Computed values

We ran r2SCAN+U on BaMnFe4O8 (No. 159) and found that its calculated minimum direct band gap is 2.06 eV.
We ran r2SCAN meta-GGA on BaNi2Al (No. 67) and found that its cell volume per atom is 24 Å³ per atom.
When TiVMn3Sn (No. 156) is calculated with DFT (PBEsol), the highest magnetic moment on any atom is 1.35 μ_B, the magnetization is 0.30 T and the magnitude of the spin polarization at the Fermi level is 100 %.
We ran r2SCAN+rVV10 on Ba3PdSe4 (No. 47) and found that its cell volume per atom is 32 Å³ per atom.
When high-cristobalite AlPO4 is calculated with r2SCAN meta-GGA (remark: without LO-TO splitting), the ω_max(Γ) is 1196 cm⁻¹.
We ran r2SCAN meta-GGA on BaLa2O4 (No. 10) and found that its magnetic moment per atom is 0.0 μB/atom.
When Fe7Al4Ge6 (No. 229) is calculated with r2SCAN meta-GGA, the calculated bandgap energy is 0.0 eV.
When Ag2ZnSiS4 (No. 7) is calculated with r2SCAN meta-GGA, the magnetic moment per atom is 0.0 μB/atom.